formula & space group & system & method & result \\
\hline
Sc4Bi3Se & Cmmm & P2/m order & r²SCAN & lattice parameter a 8.343 Å; b-axis lattice constant 11.77 Å; unit cell dimension c 4.158 Å; ρ 7.203 g cm⁻³; mean nearest-neighbor separation 2.909 Å \\
Mo4ReS6Te4 & R3m & at 2 GPa & rev-vdW-DF2 & mean atomic volume 19.7 A^3/atom \\
rhombohedral V2TaN3 & R32 & - & HSE06 & C33 979.9 GPa; C44 274.6 GPa; polycrystalline Poisson's ratio ν (Hill average) 0.207; v_L (polycrystal) 8.632 km s⁻¹; aggregate shear-wave velocity V_S 5.248 km s⁻¹; Debye temperature from elastic wave velocities 824.7 K \\
tetragonal Al2Cu4Ru & I4mm & - & PBEsol & mean atomic volume 12.8 A^3/atom \\
Sc2In3YP6 & P3m1 & - & HSE06 & mean density of states in a window of roughly ±0.4 eV centred on E_F 0.119 states/eV per atom \\
trigonal Rh2BaS6 & P-31m & - & PBEsol & formation energy from the elements -0.58 eV atom⁻¹ \\
trigonal Mg6S2SeTe3 & P3m1 & - & HSE06 & computed lowest direct bandgap 2.377 eV \\
monoclinic Ni3AgSb2Bi & Cm & +1.5% axial strain in the [001] direction & MS0 & mean density of states in a window of roughly ±0.2 eV centred on E_F 0.436 states/eV per atom \\